DFT results

With r2SCAN, we obtain for Li4CrFe3O8 in P2/m (-2.4% biaxial (001) strain at constant perpendicular cell length) a net magnetization of 1.12 μ_B/atom. Calculations on NbCo6Cu5 in Cmmm (lattice parameters set to NbCo6Al5 values) with HISS yield a net magnetization of 0.89 μ_B/atom. Calculations on V2Mn3Al in P4/mmm with vdW-DF-C09 (remark: doubtful) yield a net magnetization of 0.39 μ_B/atom. Calculations on BaIrPtO6 in P312 (+0.5% (0001) biaxial strain) with r²SCAN+SOC yield a net magnetization of 0.29 μ_B/atom. Calculations on Mn2C in I4/mcm with mTASK yield a net magnetization of 1.97 μ_B/atom. Calculations on Fe5Ni6Ge in C2/m with PBEsol yield a net magnetization of 1.27 μ_B/atom. Calculations on W4Mn3 in R-3m with r²SCAN+rVV10 yield a net magnetization of 1.01 μ_B/atom. Calculations on Fe5Pt4Pd in Pmmm (under 8 GPa) with r2SCAN yield a net magnetization of 1.78 μ_B/atom. With LDA, we obtain for TiFe4Ir in F-43m (magnetic configuration: parallel) a net magnetization of 1.06 μ_B/atom. Calculations on Mn2SeTe in Pmmn (+2% (001) biaxial strain) with HSE06 (remark: not the ground state) yield a net magnetization of 2.50 μ_B/atom. With r²SCAN+SOC, we obtain for MnTe3 in P21/m a net magnetization of 0.66 μ_B/atom. Calculations on Mn3Pd4In in I4/mmm (at 2 GPa) with BEEF-vdW (remark: not the ground state; doubtful: it relaxed to a cell whose proportions differ from the given one's by over 8%) yield a net magnetization of 1.66 μ_B/atom. Calculations on Sc2Fe2Zn in Immm with r2SCAN yield a net magnetization of 0.58 μ_B/atom. Calculations on MnNi3 in P63/mmc with AM05 yield a net magnetization of 1.11 μ_B/atom. In experiments on MnNi3 (phase not stated), the saturation moment per atom is 1.02 μB. With HSE06, we obtain for Ti2FeN in R-3m a net magnetization of 0.33 μ_B/atom. With WC, we obtain for NiSnCl6 in R-3 a net magnetization of 0.25 μ_B/atom. With LDA, we obtain for MgMnCu2N in P4/mmm a net magnetization of 0.00 μ_B/atom. Calculations on MnPt4CoNi3 in Imm2 (+3% biaxial strain in the (001) plane, other dimensions held) with r2SCAN yield a net magnetization of 1.06 μ_B/atom. Calculations on Fe6PtPd in Fm-3m (+1% axial strain in the [001] direction) with PBEsol yield a net magnetization of 2.06 μ_B/atom. Calculations on MnPt2Sb in Fm-3m with LDA yield a net magnetization of 1.02 μ_B/atom. With r2SCAN, we obtain for CrSiO3 in Pmma (remark: not the ground state) a net magnetization of 0.80 μ_B/atom. With PBEsol, we obtain for FePt2Ga in I4/mmm (+2% axial strain in the [001] direction) a net magnetization of 0.83 μ_B/atom. With r²SCAN+rVV10, we obtain for MnS2 in P-3m1 a net magnetization of 1.00 μ_B/atom. With PBEsol, we obtain for Ca2OsBiO6 in R-3 a net magnetization of 0.29 μ_B/atom.